Simulation summary

HSE06 hybrid DFT gives Hf2GaSb3 (space group P-4m2) (remark: without LO-TO splitting) a highest optical phonon frequency at Γ of 200 1/cm.
HSE06 hybrid DFT predicts that Ba2Te2SeS (space group P1) (-2.4% biaxial strain in the (001) plane) (remark: without LO-TO splitting) has a highest optical phonon frequency at Γ of 307 1/cm.
SevenNet-0 (machine-learned potential) gives monoclinic BaPAs (space group P2₁/m, #11) (remark: without LO-TO splitting) a highest optical phonon frequency at Γ of 350 1/cm.
r2SCAN meta-GGA predicts that rhombohedral Ti₃Mg₂ (space group R3̄m, #166) ((0001) biaxial strain, ε∥ = -2.4%, ε⊥ = 0) (remark: without LO-TO splitting) has a highest optical phonon frequency at Γ of 323 1/cm.
r2SCAN meta-GGA gives inverse perovskite Sr₃SnO (-0.8% uniaxial strain parallel to [001]) (remark: without LO-TO splitting) a highest optical phonon frequency at Γ of 264 1/cm.
HSE06 hybrid DFT predicts that GdNi2B2C (space group I4/mmm) (remark: without LO-TO splitting) has a highest optical phonon frequency at Γ of 1305 1/cm.
r2SCAN meta-GGA predicts that tetragonal caesium lead bromide (CsPbBr₃) (space group I4/mcm, #140) (+0.8% (110) biaxial strain) (remark: without LO-TO splitting) has a highest optical phonon frequency at Γ of 154 1/cm.
r2SCAN meta-GGA gives cubic Be₄Se₃O (space group P4̄3m, #215) (-2% uniaxial strain parallel to [110]) (remark: without LO-TO splitting) a highest optical phonon frequency at Γ of 668 1/cm.
r2SCAN meta-GGA gives hexagonal RbScO₂ (space group P6₃/mmc, #194) (under 1.5 GPa pressure) (remark: without LO-TO splitting) a highest optical phonon frequency at Γ of 608 1/cm.
GGA-PBEsol predicts that tetragonal LiCd₂GaTe₄ (space group I4̄2m, #121) (under 3 GPa pressure) (remark: without LO-TO splitting) has a highest optical phonon frequency at Γ of 374 1/cm.
GGA-PBEsol predicts that cubic TaAgCu₂ (space group Fm3̄m, #225) (remark: without LO-TO splitting) has a highest optical phonon frequency at Γ of 211 1/cm.
GGA-PBEsol gives trigonal TiAl₂Si₂ (space group P3̄m1, #164) (remark: without LO-TO splitting) a highest optical phonon frequency at Γ of 411 1/cm.
GGA-PBEsol predicts that tetragonal HfIrCu₂ (space group P4/mmm, #123) (remark: without LO-TO splitting) has a highest optical phonon frequency at Γ of 220 1/cm.
GGA-PBEsol gives trigonal Sr₂MgH₆ (space group P3̄m1, #164) (remark: without LO-TO splitting) a highest optical phonon frequency at Γ of 1286 1/cm.
r2SCAN meta-GGA gives orthorhombic GaBAsSb (space group Pmm2, #25) (remark: without LO-TO splitting) a highest optical phonon frequency at Γ of 569 1/cm.
r2SCAN meta-GGA predicts that orthorhombic manganese monoboride (MnB) (space group Cmcm, #63) (remark: without LO-TO splitting) has a highest optical phonon frequency at Γ of 745 1/cm.
MACE-MPA-0 (machine-learned potential) gives trigonal Zr₂NbVN₄ (space group P3m1, #156) (remark: without LO-TO splitting) a highest optical phonon frequency at Γ of 602 1/cm.
MACE-MPA-0 (machine-learned potential) predicts that trigonal Sc₃Te₂Se (space group P3̄m1, #164) (remark: without LO-TO splitting) has a highest optical phonon frequency at Γ of 201 1/cm.
r2SCAN meta-GGA gives tetragonal Sr₂SeH₂ (space group I4/mmm, #139) (with the lattice vectors of Sr₂TeH₂) (remark: without LO-TO splitting) a highest optical phonon frequency at Γ of 878 1/cm.
GGA-PBEsol predicts that WMoCoAl (space group F-43m) (remark: without LO-TO splitting) has a highest optical phonon frequency at Γ of 325 1/cm.
PET-MAD-S 1.6 (machine-learned potential) predicts that rhombohedral LaAuGa₂ (space group R3̄m, #166) ((0001) biaxial strain, ε∥ = +3%, ε⊥ = 0) (remark: without LO-TO splitting) has a highest optical phonon frequency at Γ of 146 1/cm.
r2SCAN meta-GGA predicts that cubic MnFeAl₂ (space group Fm3̄m, #225) (remark: without LO-TO splitting) has a highest optical phonon frequency at Γ of 324 1/cm.
r2SCAN meta-GGA predicts that trigonal ZrPd₂O₆ (space group P3̄1m, #162) (+1% uniaxial deformation along [11̄00], cell otherwise fixed) (remark: without LO-TO splitting) has a highest optical phonon frequency at Γ of 716 1/cm.
HSE06 hybrid DFT gives SrPdZnGa2 (space group I-4m2) (remark: without LO-TO splitting) a highest optical phonon frequency at Γ of 195 1/cm.
GGA-PBEsol gives monoclinic ScBiO₄ (space group P2/c, #13) (remark: without LO-TO splitting) a highest optical phonon frequency at Γ of 650 1/cm.
HSE06 hybrid DFT gives PdIn (space group Pm-3m) (-1% biaxial strain in the (111) plane) (remark: without LO-TO splitting) a highest optical phonon frequency at Γ of 149 1/cm.
SevenNet-l3i5 (machine-learned potential) predicts that tetragonal Ru₈Ga (space group I4/mmm, #139) (with the lattice vectors of Cu₈Ga) (remark: without LO-TO splitting) has a highest optical phonon frequency at Γ of 309 1/cm.
r2SCAN meta-GGA predicts that monoclinic Cs₃KAu₂AsP (space group Pm, #6) ((001) biaxial strain, ε∥ = +2%, ε⊥ = 0) (remark: without LO-TO splitting) has a highest optical phonon frequency at Γ of 283 1/cm.
GGA-PBEsol predicts that orthorhombic TaMo₅ (space group Cmmm, #65) (remark: without LO-TO splitting) has a highest optical phonon frequency at Γ of 271 1/cm.
PET-OMat-S (machine-learned potential) gives In6Al2P5As3 (space group Cm) (remark: without LO-TO splitting) a highest optical phonon frequency at Γ of 390 1/cm.
GGA-PBEsol predicts that tetragonal Sc₂PtO₂ (space group I4/mmm, #139) (remark: without LO-TO splitting) has a highest optical phonon frequency at Γ of 637 1/cm.
PET-OMat-S (machine-learned potential) predicts that Cr2FeAl (space group Pmmm) (-2.4% biaxial strain in the (001) plane) (remark: without LO-TO splitting) has a highest optical phonon frequency at Γ of 438 1/cm.